DFT results

formula; space group; case; functional; remark; calculated band gap [eV]
Ti2MoP2; P4/mbm; -; WC; -; 0.00
TiV6Mo5; Cmmm; -; HSEsol; -; 0.00
Rh2Au3Zn4; P-3m1; -; HSE06 hybrid DFT; -; 0.00
TaWSi4; P4/mmm; (101) facet, 12.0-Å-thick slab; r²SCAN+SOC; -; 0.00
MoTlOCl4; C2; -; DFT-LDA; doubtful; 0.00
Ti2MoAl; P4/mmm; (110) facet, 6.8-Å-thick slab; HSE06 hybrid DFT; -; 0.00
SnGe3; Cmcm; (001) surface, 6.3 Å film, hydrogen-capped; HSE06 hybrid DFT; -; 1.70
ScTi3As2; I4mm; -; DFT (PBEsol); -; 0.00
ordered InSbSe0.75S0.25; Cm; -; HSE06+D3; -; 1.45
O3-NaTiS2; R-3m; (11-20) surface, 3.5 Å film; r2SCAN meta-GGA; -; 0.00
TaWO4; Pmn21; (100) facet, 5.5-Å-thick slab; HSE12s+SOC; -; 0.94
CaCo2P2; P4/nmm; (100) facet, 15.4-Å-thick slab; r2SCAN meta-GGA; -; 0.00